monoclinic Pd₄AuIn (C2/m, #12) by GGA-PBEsol → bulk modulus B 179 GPa
tetragonal BeCdSnSiP₄ (I4̄, #82) by PET-OMat-S (machine-learned potential) → bulk modulus B 72 GPa
W5TaAl2 (P-4m2) by EAM (force field) → bulk modulus B 262 GPa
cubic LiZnSn (F4̄3m, #216) by HSE → bulk modulus B 39 GPa